compound & symmetry & theory & result \\
\hline
HfMn$_{2}$Ti$_{3}$ & P4/mmm, #123 & DFT (r2SCAN) & site moments (Hf) 0.09 μB; site moments (Mn) 2.79 μB \\
KZn2NpCl8 & R-3 & r²SCAN+U & site moments (Np) 3.72 μB \\
MnCo2 & C2/m & DFT (r2SCAN) & site moments (Mn) 3.43 μB \\
CsI$_{4}$Np & C2/c, #15 & r²SCAN+U & site moments (Np) 3.84 μB \\
Fe4Ni4Rh5 & I4/m & DFT (r2SCAN) & site moments (Fe) 3.27 μB; site moments (Ni) 0.86 μB \\
Tl2MnBr5 & Cm & r²SCAN+U+rVV10 & site moments (Mn) 3.98 μB \\
KCuInCl6 & C2 & r²SCAN+rVV10 & site moments (Cu) 0.60 μB \\
Br$_{8}$CaKPu$_{2}$ & P2/m, #10 & r²SCAN+rVV10 & site moments (Pu) 5.19 μB \\
PuGa2 & P6/mmm & DFT (r2SCAN) & site moments (Pu) 5.09 μB \\
Be$_{2}$Cl$_{8}$MnRb & P-1, #2 & r²SCAN+U+rVV10 & site moments (Mn) 3.90 μB \\
AuC$_{2}$InZr$_{4}$ & P-6m2, #187 & DFT (r2SCAN) & site moments (Au) 0.05 μB \\
FeCo5Pt12 & Cmmm & DFT (r2SCAN) & site moments (Fe) 3.43 μB \\
SrRhTeO6 & P312 & DFT (r2SCAN) & site moments (Rh) 0.51 μB \\
NiPtZn$_{2}$ & Fm-3m, #225 & DFT (r2SCAN) & site moments (Ni) 0.32 μB; site moments (Pt) 0.06 μB \\
IrPt$_{4}$Sc$_{5}$ & P4/mmm, #123 & DFT (r2SCAN) & site moments (Ir) 0.15 μB \\
C$_{3}$Hf$_{2}$V$_{4}$Zn$_{3}$ & C2/c, #15 & DFT (r2SCAN) & site moments (Hf) 0.05 μB \\